Simulation summary

InGaZnO4 (amorphous, low density, 5.53 g/cm³), nearest metal to an H on metal at an O vacancy holding two H (charge +2); r2SCAN ΔSCF (remark: not checked against measurements; a learned potential made the glass; some sites include a lasting rearrangement of the glass); Ga 2p binding energy shift scatter (1σ, 4 sites where the selected atom is Ga) 0.27 eV
amorphous SiO2 surface bearing 4.1 OH groups per nm², reaction Ru(tmm)(CO)3 → Ru(tmm)(CO)2* + CO (Ru(tmm)(CO)3 = tricarbonyl(trimethylenemethane)ruthenium) at a full inhibitor layer of HCOOH (bound by HCOOH + OH* → CHO2* + H2O; 4.1 per nm²), lateral cell area 1.45 nm², under 10 Pa of gas; transition-state theory on ωB97M-V//r2SCAN+rVV10 (remark: not checked against measurements; one patch of a glass that a learned potential made; the separated products may be too high; the slab has a lower form; with estimated vibrations); activation energy from the local Arrhenius slope for gaseous product desorption at 250 °C 0.23 eV; log10 of the rate coefficient for desorption of the gaseous product in s⁻¹ at 250 °C 12.9
freestanding (001)-oriented monoclinic ZrO2 (P21/c) thin film with a thickness of 6 cation layers, NH3 coverage of 2 per 27 Å² on each side; HSE06 on r2SCAN+rVV10 geometries (remark: not checked against measurements); specific surface energy (mean of both faces, relative to the crystal and free NH3 at 0 K) 0.5 J m-2; ΔE vs. bulk m-phase (P21/c) and free NH3 at 0 K 136.0 meV per cation; mean NH3 uptake energy per molecule, relative to the adsorbate-free film (negative if downhill) -0.829 eV
gas-phase reaction IrCp(CO)(PH3) → IrCp(CO) + PH3; a collision-limit estimate on PBE0-D3(BJ) (remark: not checked against measurements; a ground state's spin is unsure); maximum possible log10 k∞ at 200 °C, k∞ in s⁻¹ -8.7; maximum possible log10 k∞ at 300 °C, k∞ in s⁻¹ -4.0; maximum possible log10 k∞ at 400 °C, k∞ in s⁻¹ -0.7